Computed values

compound; space group; system; theory; result
TaNbSe₅; Cm, #8; uniaxial strain ∥ [001]: -1.5%; PBE; "ΔE vs. the undeformed cell 0.827 meV per atom; uniaxial stress σ (positive in tension) -0.328 GPa"
Sn₂NbTiO₆; I4mm, #107; -; MS2; DOS within ~0.2 eV of EF 0.211 states/eV per atom